Computed values

Task: estimate the r²SCAN + SOC result for electrons in CsNaTe (P4/nmm).
Answer: Seebeck coefficient at 900 K (doping 1e+18 per cm³) -513 μV/K, Seebeck coefficient at 900 K (doping 1e+19 per cm³) -321 μV/K and Seebeck coefficient at 900 K (doping 1e+20 per cm³) -169 μV/K

Q: What does HSE06 + SOC give for hole-type charge carriers in hafnium germanate (No. 88)?
A: The Seebeck coefficient at 900 K (doping 1e+18 per cm³) is 873 μV/K, the Seebeck coefficient at 900 K (doping 1e+19 per cm³) is 674 μV/K, the Seebeck coefficient at 900 K (doping 1e+20 per cm³) is 476 μV/K and the Seebeck coefficient at 900 K (doping 1e+21 per cm³) is 279 μV/K.

Q: What does r²SCAN + SOC give for holes in Ag2GaBS4 (I-4)?
A: The Seebeck coefficient at 900 K (doping 1e+18 per cm³) is 788 μV/K, the Seebeck coefficient at 900 K (doping 1e+19 per cm³) is 590 μV/K, the Seebeck coefficient at 900 K (doping 1e+20 per cm³) is 392 μV/K and the Seebeck coefficient at 900 K (doping 1e+21 per cm³) is 201 μV/K.

Q: What does r²SCAN + SOC give for electrons in the conduction band of B2HfO6Sr (No. 148)?
A: The Seebeck coefficient at 900 K (doping 1e+18 per cm³) is -790 μV/K, the Seebeck coefficient at 900 K (doping 1e+19 per cm³) is -592 μV/K, the Seebeck coefficient at 900 K (doping 1e+20 per cm³) is -394 μV/K and the Seebeck coefficient at 900 K (doping 1e+21 per cm³) is -198 μV/K.

Task: estimate the HSE06 + SOC result for electrons in GaAl2Te3 (C2/m).
Answer: Seebeck coefficient at 900 K (doping 1e+18 per cm³) -694 μV/K, Seebeck coefficient at 900 K (doping 1e+19 per cm³) -496 μV/K, Seebeck coefficient at 900 K (doping 1e+20 per cm³) -302 μV/K and Seebeck coefficient at 900 K (doping 1e+21 per cm³) -130 μV/K

Task: estimate the r²SCAN + SOC result for electrons in Zn(HSeO3)2·2H2O (P21/c).
Answer: Seebeck coefficient at 900 K (doping 1e+18 per cm³) -754 μV/K, Seebeck coefficient at 900 K (doping 1e+19 per cm³) -556 μV/K, Seebeck coefficient at 900 K (doping 1e+20 per cm³) -358 μV/K and Seebeck coefficient at 900 K (doping 1e+21 per cm³) -162 μV/K

Q: What does HSE06 + SOC give for electrons in the conduction band of As4Ba2CaIn2 (No. 12)?
A: The Seebeck coefficient at 900 K (doping 1e+18 per cm³) is -350 μV/K, the Seebeck coefficient at 900 K (doping 1e+19 per cm³) is -369 μV/K, the Seebeck coefficient at 900 K (doping 1e+20 per cm³) is -199 μV/K and the Seebeck coefficient at 900 K (doping 1e+21 per cm³) is -56 μV/K.

Task: estimate the r²SCAN + SOC result for electrons in the conduction band of InLa3O6 (No. 36).
Answer: Seebeck coefficient at 900 K (doping 1e+18 per cm³) -568 μV/K, Seebeck coefficient at 900 K (doping 1e+19 per cm³) -371 μV/K, Seebeck coefficient at 900 K (doping 1e+20 per cm³) -184 μV/K and Seebeck coefficient at 900 K (doping 1e+21 per cm³) -47 μV/K

Task: estimate the HSE06 + SOC result for hole-type charge carriers in As4Ca3Cu2Mg2 (No. 164).
Answer: Seebeck coefficient at 900 K (doping 1e+18 per cm³) 440 μV/K, Seebeck coefficient at 900 K (doping 1e+19 per cm³) 339 μV/K and Seebeck coefficient at 900 K (doping 1e+20 per cm³) 157 μV/K

Q: What does HSE06 + SOC give for electrons in the conduction band of barium indate (No. 123)?
A: The Seebeck coefficient at 900 K (doping 1e+18 per cm³) is -462 μV/K, the Seebeck coefficient at 900 K (doping 1e+19 per cm³) is -268 μV/K and the Seebeck coefficient at 900 K (doping 1e+20 per cm³) is -104 μV/K.

Q: What does HSE06 + SOC give for hole-type charge carriers in sulvanite Cu3NbTe4?
A: The Seebeck coefficient at 900 K (doping 1e+18 per cm³) is 614 μV/K, the Seebeck coefficient at 900 K (doping 1e+19 per cm³) is 418 μV/K, the Seebeck coefficient at 900 K (doping 1e+20 per cm³) is 231 μV/K and the Seebeck coefficient at 900 K (doping 1e+21 per cm³) is 95 μV/K.

Q: What does HSE06 + SOC give for electrons in the conduction band of MoO6Sc2 (No. 136)?
A: The Seebeck coefficient at 900 K (doping 1e+18 per cm³) is -795 μV/K, the Seebeck coefficient at 900 K (doping 1e+19 per cm³) is -597 μV/K, the Seebeck coefficient at 900 K (doping 1e+20 per cm³) is -399 μV/K and the Seebeck coefficient at 900 K (doping 1e+21 per cm³) is -209 μV/K.

Q: What does r²SCAN + SOC give for electrons in the conduction band of ordered In0.125Ga0.875Sb (No. 216) (remark: The undoped crystal's own electrons and holes change the coefficient by 10 μV/K or more up to 10¹⁸ per cm³ at 600 K and up to 10¹⁹ at 900 K, and the second set's often at heavier doping and lower temperature too. Those values hang on the gap, and on giving electrons and holes the same relaxation time. r2SCAN usually makes a gap too narrow. HSE06 gives these bands a gap of 0.42 eV)?
A: The Seebeck coefficient at 900 K (doping 1e+18 per cm³) is -130 μV/K, the Seebeck coefficient at 900 K (doping 1e+19 per cm³) is -219 μV/K and the Seebeck coefficient at 900 K (doping 1e+20 per cm³) is -177 μV/K.

Q: What does r²SCAN + SOC give for holes in CrP2 (C2/m) (remark: The undoped crystal's own electrons and holes change the coefficient by 10 μV/K or more up to 10²¹ per cm³ at 300 K, up to 10²¹ at 600 K and up to 10²¹ at 900 K, and the second set's often at heavier doping and lower temperature too. Those values hang on the overlap, and on giving electrons and holes the same relaxation time. r2SCAN can close a real gap. HSE06 gives these bands no gap)?
A: The Seebeck coefficient at 900 K (doping 1e+18 per cm³) is 16 μV/K, the Seebeck coefficient at 900 K (doping 1e+19 per cm³) is 16 μV/K, the Seebeck coefficient at 900 K (doping 1e+20 per cm³) is 16 μV/K and the Seebeck coefficient at 900 K (doping 1e+21 per cm³) is 17 μV/K.

Q: What does HSE06 + SOC give for electrons in the conduction band of CdCu2SeSnTe3 (No. 8)?
A: The Seebeck coefficient at 900 K (doping 1e+18 per cm³) is -238 μV/K, the Seebeck coefficient at 900 K (doping 1e+19 per cm³) is -282 μV/K and the Seebeck coefficient at 900 K (doping 1e+20 per cm³) is -135 μV/K.

Q: What does HSE06 + SOC give for hole-type charge carriers in plumboselite (O5Pb3Se)?
A: The Seebeck coefficient at 900 K (doping 1e+18 per cm³) is 745 μV/K, the Seebeck coefficient at 900 K (doping 1e+19 per cm³) is 546 μV/K, the Seebeck coefficient at 900 K (doping 1e+20 per cm³) is 349 μV/K and the Seebeck coefficient at 900 K (doping 1e+21 per cm³) is 158 μV/K.